Calculated properties

silicon vacancy close to the interface between a SiO2 overlayer and 4H-SiC(1-100), 3-C, 1-O bonded site in 4H-SiC, 1.0 Å from interface 1 | TASK (remark: one site in one model; the defect moves or rebonds away from this site; includes a wider rearrangement of the stack; the same calculation in HSE06 missed its lab check) | E(+2/+1) − EV in terms of the 4H-SiC valence band edge: 1.22 eV | E(+1/0) − EV in terms of the 4H-SiC valence band edge: 0.77 eV | E(0/-1) − EV in terms of the 4H-SiC valence band edge: 2.00 eV